Calculated properties

1. initially unpassivated aluminum (110) surface with iodine adsorbed to an areal density of 13.3 atoms/nm², removal of one surface atom as Al(g), 0.90 nm² cell: rev-vdW-DF2//r2SCAN+rVV10 (remark: not checked against measurements; a rebuilt layer, which a real surface needn't reach; an upper bound) ΔE_removal at the most favorable site found, with any ligands drawn from the surface 2.31 eV
2. initially bare Si0.5Ge0.5(100), with buckled dimers (p(2×2)), after adsorbing 1.6 HF per nm², removal of one surface atom as SiF(g), 1.23 nm² cell: RPBE//r2SCAN+rVV10 (remark: not checked against measurements; an upper bound; one random arrangement of the alloy) ΔE_removal at the most favorable site found, with any ligands drawn from the surface 3.79 eV